LuCl3 (P6_3/m, #176) by r2SCAN meta-GGA (remark: doubtful: the cell is unstable against strain in DFT) -> bulk modulus B 17 GPa
Cu4GeTe5 (R-3m, #166) by PET-OMat-S (machine-learned potential) -> bulk modulus B 66 GPa
MgCdZn4Se6 (P3m1, #156) by HSE06 hybrid DFT -> E_f -0.93 eV atom⁻¹
ZrO2 (P4_2/nmc, #137), shear strain of +0.75% between the [100] and [001] directions by r2SCAN meta-GGA (remark: doubtful) -> hole conductivity effective mass (directional harmonic mean) 1.524 m_0
URhIn (P-62m, #189), (0001)-plane biaxial strain: +1% by DFT (PBEsol) -> average DOS within approximately ±0.2 eV of the Fermi level 2.107 states/eV per atom, spin polarization near the Fermi level 57.51 %, maximum site-projected spin moment 1.687 Bohr magnetons, E_strain 1.478 meV/atom, mean in-plane stress (negative in compression) 0.793 GPa
Ba2CdN2 (I4/mmm, #139), [110] axis strained uniaxially by -0.5% by DFT (PBEsol) (remark: doubtful) -> CBM effective mass 0.96 m_0
PbGe3C2 (P3m1) by SG4 (remark: doubtful) -> average DOS within approximately ±0.2 eV of the Fermi level 0.165 states/eV per atom
C7H8N4Te (P2_1, #4) by rVV10 (remark: doubtful: the cell isn't fully relaxed) -> CBM effective mass 4.53 m_0
TaRhCo4 (F-43m, #216) by r2SCAN meta-GGA (remark: doubtful) -> lowest optical-branch frequency at the BZ center (negative for an imaginary mode) 110.0 cm-1
In5B2P5As2 (Imm2) by GFN1-xTB (tight binding) -> cell volume per atom 22.3 Å3/atom
MgLi5 (P-62m, #189) by SCAN (remark: doubtful: it includes the strain energy of another functional's geometry) -> E_f -0.02 eV atom⁻¹
Al2SeSCl2 (Pm, #6), [010] axis strained uniaxially by +1.2% by rev-vdW-DF2 -> cell volume per atom 24.8 Å3/atom
Ta4CoNi (Cmme, #67) by DFT-LDA -> average DOS within approximately ±0.4 eV of the Fermi level 0.934 states/eV per atom
NiH3 (Pm-3m, #221) by r2SCAN meta-GGA -> cell volume per atom 4.6 Å3/atom
CaAu4In2 (I4/mmm, #139), (100)-plane biaxial strain: -3% by DFT (PBEsol) -> average DOS within approximately ±0.2 eV of the Fermi level 0.308 states/eV per atom, E_strain 16.56 meV/atom, mean in-plane stress (negative in compression) -4.732 GPa
BaIrSiO6 (P312, #149) by TM -> E_f -1.93 eV atom⁻¹